The etch step (*Si)3SiBr + HF(g) → (*Si)2SiBrF + *SiH (HF breaking the Si-Si back bond) on Si(111) with a monolayer of H (one on each outermost Si atom) (periodic slab with a lateral area of 1.15 nm²) was studied in rev-vdW-DF2//r2SCAN+rVV10 (remark: not checked against measurements), where its adsorption energy of the pre-reaction complex (negative if exothermic) equals -0.22 eV.
Within r2SCAN+rVV10, the reaction O-H* + Si(nPr)Cl3 → O-Si(nPr)Cl2* + HCl (first ligand exchange) on hydroxylated α-cristobalite SiO2(101) with 4.9 single silanols per nm² (1.63 nm² slab cell) (remark: not checked against measurements) is found to have a precursor-state adsorption energy before reaction (negative = bound) of -0.61 eV, a ΔE_rxn from the separated reactants to the separated products of -0.48 eV, a reaction energy for the lowest-energy site found, between separated reactants and separated products of -0.64 eV, an E_rxn with the gaseous product still adsorbed, relative to the separated reactants of -0.98 eV and a desorption energy E_des (gaseous product) of 0.50 eV.